## Σ99(557)[1-10] symmetric tilt GB in fcc Rh
r2SCAN results
radius of the largest interstitial hole, to the nearest nucleus: 2.09 angstrom

## amorphous indium-gallium oxide (1:5 In:Ga), O atom (bonded to 3 Ga at 1.85 to 1.91 Å), pristine, quenched model 1
LAK on r²SCAN geometries results
remark: such values missed their lab check; a learned potential made the glass
C_Q(¹⁷O): 5.16 MHz

## aqueous-phase Si–N bond cleavage by H2O in the silicon nitride model cluster Si(NHSiH3)(NH2)2-NH2, microsolvated by 3 additional waters, in pure water, associative channel
LC-ωPBE-D3(BJ)/SMD//B3LYP-D4 results
remark: this method missed its lab check; in ωB97M-V/SMD it lies below a neighboring minimum, so is no barrier from that side
relative Gibbs energy of the third transition state (hydrogen transfer, 25 °C, separated reactants = 0): -4.2 kJ/mol

## HfN (Fm-3m, cubic), vacancy-mediated migration of Ni, replacing hafnium, with a hafnium-site vacancy as its partner
RPBE on r²SCAN geometries results
remark: not checked against measurements; activation energies built on it missed their lab check
3D migration barrier: 2.66 eV
energy of the highest solute–vacancy exchange transition state above the lowest-energy solute–vacancy pair: 2.66 eV

## TaP (I41md, tetragonal), unsupported (001) film with a thickness of 1.71 nm, made, asymmetric slab of 12 atomic layers, Ta-terminated top surface
PBEsol + non-self-consistent spin-orbit coupling on rescaled r²SCAN geometries results
remark: functionals differ widely on its moments
density of states at the Fermi level: 0.480 states/(eV atom)

## vacant surface lattice site on (100)-oriented fcc Cu, unreconstructed surface
RPBE + transition-state theory with r²SCAN vibrations results
remark: the same calculation in r2SCAN missed its lab check on pure metals' adatoms
log10 of the single-defect diffusivity in cm² s⁻¹ at 300 °C: -5.4
log10 of the thickness–diffusivity product δD_s for surface diffusion in cm³ s⁻¹ at 100 °C: -21.4
log10 of the thickness–diffusivity product δD_s for surface diffusion in cm³ s⁻¹ at 300 °C: -17.3
log10 of the thickness–diffusivity product δD_s for surface diffusion in cm³ s⁻¹ at 400 °C: -16.1

## the product complex of the gas-phase reaction CH3C(O)OH + Si(O)(OSiH3)3 → CH2C(O)OH + Si(OH)(OSiH3)3, doublet; second reactant: a molecular model of a non-bridging oxygen, which is an Si-O radical; surface modeled: silica
ωB97M-V//ωB97X-D3(BJ) results
remark: not checked against measurements
H(298 K) − ΣH(free reactants, 298 K): -143.1 kJ/mol

## gaseous SiF4(PMe3), name: tetrafluoro(trimethylphosphine)silicon
ωB97X-D3(BJ) results
shortest distance from the central silicon atom to a ligand fluorine atom: 1.613 angstrom
longest Si–F distance from the central atom to a ligand: 1.618 angstrom
distance between the silicon and phosphorus atoms: 2.418 angstrom
minimum F-Si-F angle: 96 degrees
maximum F–Si–F valence angle: 119 degrees
smallest fluorine–silicon–phosphorus angle: 84 degrees